Simulation summary

When La2CuGa [Pmm2] is calculated with mBEEF, the calculated band-gap energy is 0.00 eV. When VCr<sub>3</sub> [Fm-3m] is calculated with RPA@r²SCAN, the formation enthalpy is -0.04 eV atom⁻¹. We ran GLLB-SC on Ba2CaTe3 [P-3m1] and found that its electron effective mass is 0.39 m0. When Cs<sub>2</sub>SnBrI<sub>3</sub> [Immm] is calculated with r²SCAN+D3(BJ)-ATM, the hole eff. mass (directional harmonic avg.) is 0.132 m0. We ran LDA on Co<sub>7</sub>Ag [Fm-3m] and found that its formation enthalpy is 0.24 eV atom⁻¹. We ran HSE06@PBE on calcite-type MgCO<sub>3</sub> (-0.75% equibiaxial strain in (0001)) and found that its calculated minimum direct band gap is 7.650 eV. When rock-salt BP is calculated with vdW-DF3-opt2, the electronic density of states near the Fermi level (within about 0.2 eV) is 0.379 states/eV per atom, the average electron speed at the Fermi level is 11.02 10⁵ m/s and the energy difference ΔE with respect to the zincblende phase is 1045 meV/atom. We ran OFR2 on La<sub>2</sub>Fe<sub>2</sub>AlSiC [Cm] and found that its formation enthalpy is -0.49 eV atom⁻¹.